Simulation summary

orthorhombic In<sub>4</sub>GaAsSb<sub>4</sub> in #44, +1.2% biaxial strain in the (001) plane by PBEsol → E(ε) − E(0) 1.774 meV/atom, mean in-plane stress (negative in compression) 0.724 GPa
α-tellurium dioxide, +1.2% uniaxial strain along [100] by MACE-MPA-0 (machine-learned potential) → E(ε) − E(0) 0.184 meV/atom, applied uniaxial stress (σ > 0 for tension) 0.310 GPa
tetragonal VAu<sub>4</sub> in #139, -3% biaxial strain in the (001) plane by r²SCAN-L (remark: doubtful) → E(ε) − E(0) 12.71 meV/atom
orthorhombic YSc<sub>2</sub>AlN<sub>4</sub> in #65, +1.2% biaxial strain in the (010) plane by PBEsol → E(ε) − E(0) 3.489 meV/atom, mean in-plane stress (negative in compression) 4.077 GPa
orthorhombic ordered Hf<sub>0.5</sub>Zr<sub>0.5</sub>O<sub>2</sub> in #65, +1.5% biaxial strain in the (100) plane by r²SCAN-L → E(ε) − E(0) 8.816 meV/atom, mean in-plane stress (negative in compression) 7.802 GPa
tetragonal TiRh<sub>2</sub>Ge<sub>2</sub> in #139, +3% biaxial strain in the (001) plane, other dimensions held by PET-OMat-S (machine-learned potential) → E(ε) − E(0) 24.92 meV/atom, mean in-plane stress (negative in compression) 7.491 GPa
monoclinic Be<sub>2</sub>Sn<sub>2</sub>P<sub>3</sub>As in #5, +1.2% biaxial strain in the (001) plane by PBEsol → E(ε) − E(0) 2.633 meV/atom, mean in-plane stress (negative in compression) 1.727 GPa
Cd5Se3Te2 in Imm2, +1.6% biaxial strain in the (010) plane, other dimensions held by PET-OMAD-S+D3(BJ) (machine-learned potential) → E(ε) − E(0) 5.123 meV/atom, mean in-plane stress (negative in compression) 1.684 GPa
B3P2Sb in P3m1, -1.5% biaxial strain in the (0001) plane by AM05 → E(ε) − E(0) 7.155 meV/atom, mean in-plane stress (negative in compression) -5.698 GPa
rock-salt lead(II) selenide, +2.4% biaxial strain in the (110) plane, other dimensions held by PET-OMAD-S (machine-learned potential) → E(ε) − E(0) 10.58 meV/atom, mean in-plane stress (negative in compression) 2.341 GPa
rhombohedral Li<sub>2</sub>Hg<sub>2</sub>PSb in #160, -1% uniaxial strain along [1-100] by PET-MAD-S 1.6 (machine-learned potential) → E(ε) − E(0) 0.277 meV/atom, applied uniaxial stress (σ > 0 for tension) -0.468 GPa
Ba5P4 in Cmce, +3% biaxial strain in the (001) plane, other dimensions held by CHGNet 0.3.0+D3(BJ) (machine-learned potential) → E(ε) − E(0) 9.676 meV/atom, mean in-plane stress (negative in compression) 1.536 GPa
B2PAs in Pmc21, +2.4% biaxial strain in the (001) plane by r²SCAN → E(ε) − E(0) 18.76 meV/atom, mean in-plane stress (negative in compression) 9.413 GPa
orthorhombic InGa<sub>2</sub>P<sub>3</sub> in #36, +2.4% biaxial strain in the (100) plane, other dimensions held by r²SCAN → E(ε) − E(0) 14.93 meV/atom, mean in-plane stress (negative in compression) 4.308 GPa
monoclinic Mg<sub>3</sub>Zn<sub>3</sub>S<sub>2</sub>Se<sub>4</sub> in #8, +1% uniaxial strain along [010] by MACE-MPA-0 (machine-learned potential) → E(ε) − E(0) 0.427 meV/atom, applied uniaxial stress (σ > 0 for tension) 0.562 GPa
cubic BeCd<sub>3</sub>S<sub>4</sub> in #215, +1% biaxial strain in the (001) plane, other dimensions held by MACE-MPA-0+D3(BJ) (machine-learned potential) → E(ε) − E(0) 1.798 meV/atom, mean in-plane stress (negative in compression) 1.297 GPa
trigonal CsKPbF<sub>6</sub> in #156, -2% biaxial strain in the (0001) plane by r²SCAN → E(ε) − E(0) 2.201 meV/atom, mean in-plane stress (negative in compression) -0.992 GPa
hexagonal lithium peroxide (LiO) in #189, +2% uniaxial strain along [1-100] by PBEsol → E(ε) − E(0) 1.260 meV/atom, applied uniaxial stress (σ > 0 for tension) 3.030 GPa
hexagonal dihafnium sulfide (Hf<sub>2</sub>S) in #194, +2.4% biaxial strain in the (10-10) plane by HSE06 → E(ε) − E(0) 19.38 meV/atom, mean in-plane stress (negative in compression) 6.309 GPa
tetragonal GeSi<sub>2</sub> in #119, -1% biaxial strain in the (001) plane by PBEsol → E(ε) − E(0) 2.147 meV/atom, mean in-plane stress (negative in compression) -1.625 GPa
Ca2AuBi in Fm-3m, -2.25% biaxial strain in the (001) plane by HSE06 → E(ε) − E(0) 9.595 meV/atom, mean in-plane stress (negative in compression) -2.548 GPa
zinc-blende InSb in F-43m, +3.6% uniaxial strain along [110], other dimensions held by PET-MAD-S 1.6 (machine-learned potential) → E(ε) − E(0) 10.15 meV/atom, applied uniaxial stress (σ > 0 for tension) 2.566 GPa
CdZn3Se4 in R3m, +1.2% biaxial strain in the (11-20) plane by r²SCAN → E(ε) − E(0) 2.403 meV/atom, mean in-plane stress (negative in compression) 1.317 GPa
orthorhombic Cs<sub>2</sub>AgAs in #63, +4.5% biaxial strain in the (001) plane, other dimensions held by PET-OMAD-S (machine-learned potential) → E(ε) − E(0) 16.54 meV/atom, mean in-plane stress (negative in compression) 1.464 GPa